[HSE06] NaLaZr₂N₄ (R3̄m, rhombohedral): volume = 14.1 Å³/atom
[r2SCAN+rVV10] Tl2Cu2SiTe4 (Ibam): shear modulus = 10 GPa, Young's modulus = 28 GPa
[r2SCAN+rVV10] LiZnTiWO₆ (R3, rhombohedral) (remark: the magnetic order is undecided): net moment = 0.10 μB/atom
[r2SCAN+U with independent particles and HSE06's gap, at 589 nm] AlCr₁₂Rh₇O₄₈ (R3, rhombohedral), gap: HSE06, wavelength: 589, thickness: 30: refractive index at 589 nm, if that lies below the direct gap = 3.11, birefringence at 589 nm, if that lies below the direct gap = 0.009
[r²SCAN] Sr6AuAl7O16 (I-42d): shear modulus = 52 GPa, Young's modulus = 134 GPa
[r²SCAN] CaFeCoB6 (Imm2): largest atomic moment = 1.64 μB, magnetisation = 0.00 T, size of the spin polarisation at Fermi level = 0.00 %, lead of parallel spins over the best other order = -22 meV per magnetic atom
[r²SCAN] Co₄RhIr (P4/mmm, tetragonal): density = 11.96 g/cm³, cohesive energy = 5.23 eV/atom, states at Fermi level = 0.839 per eV per atom
[r²SCAN] Sn₂MoS₂ (P6̄m2, hexagonal): root-mean-square Fermi velocity = 10.54 10⁵ m/s, plasma frequency along a = 8.03 eV, plasma frequency along b = 8.03 eV, plasma frequency along c = 0.79 eV, mean plasma frequency within the layers in r2SCAN = 8.03 eV
[r2SCAN+rVV10] InAl₄N₅(101̄) surface (P2₁, monoclinic): surface energy = 2.39 J/m2
[r2SCAN, from the elastic constants] Ca₂MgSiTe (P4/nmm, tetragonal): longitudinal sound speed of a polycrystal = 5.18 km/s, shear sound speed of a polycrystal = 3.15 km/s, Debye temperature from the elastic constants = 344 K
[r²SCAN] Hf₈O₁₅(010) surface (Imm2, orthorhombic): surface energy = 1.33 J/m2
[r²SCAN] Ti2TaW (F-43m): density = 11.32 g/cm³, energy above competing phases = 49 meV/atom, cohesive energy = 6.31 eV/atom, states at Fermi level = 0.97 per eV per atom
[r²SCAN] Ba4MgSnNb2O12 (R-3m): energy of formation = -3.03 eV/atom
[r²SCAN] Sc₅Zr₃N₈ (R3̄m, rhombohedral): net moment = 0.00 μB/atom
[HSE06] Zn₂In₃VO₉ (Cm, monoclinic): theoretical least direct gap = 3.57 eV, density = 6.28 g/cm³
[r²SCAN] Ta6Nb4O7 (P4/mmm): bulk modulus = 254 GPa
[r2SCAN's bands fitted to HSE06's (with spin-orbit coupling)] kesterite Cu₂ZnSiS₄ (I4̄, tetragonal), temperature: 600, bands: hse06, doping: 21: band gap of the bands used, in HSE06 with spin-orbit coupling, negative for an overlap = 2.97 eV
[strained cells' stresses (r2SCAN+rVV10)] NaPbLaTe3 (Imm2), temperature: 600, bands: hse06, carriers: holes, doping: 19: longitudinal modulus, as AMSET was given it = 63 GPa
[r²SCAN] BaAg₂Sn₂(112) surface (I4/mmm, tetragonal): surface energy = 0.64 J/m2
[r2SCAN+rVV10] Na9CoGe6O18 (R3), no spin: energy of formation = -1.86 eV/atom
[r2SCAN+U] Cu₃HfTa₃O₁₁ (C2/c, monoclinic): volume = 11.9 Å³/atom
[r²SCAN] LuScAl2O6 (Pmc21): volume = 9.6 Å³/atom
[Boltzmann equation in PET-MAD, on a structure that the potential relaxed and DFT didn't] LiZnAlF6 (P312), temperature: 300: mean lattice thermal conductivity at 300 K by the Boltzmann equation in a learned potential = 5.66 W/(m K), lattice thermal conductivity in its best direction at 300 K by the Boltzmann equation in a learned potential = 6.07 W/(m K), lattice thermal conductivity in its worst direction at 300 K by the Boltzmann equation in a learned potential = 5.45 W/(m K), ratio of the best direction's lattice thermal conductivity to the worst's at 300 K by the Boltzmann equation in a learned potential = 1.11, mean lattice thermal conductivity with one isotope of each element at 300 K by the Boltzmann equation in a learned potential = 5.70 W/(m K), mean width of the phonons, as a share of their frequency, at 300 K by the Boltzmann equation in a learned potential = 2.60 %
[r²SCAN] CaZrN₂ (R3̄m, rhombohedral): energy of formation = -1.77 eV/atom